First-principles data

* Y$_{3}$BiCl$_{12}$ in Im$\bar{3}$m: PET-MAD-S 1.6 (machine-learned potential) bulk elastic modulus 38 GPa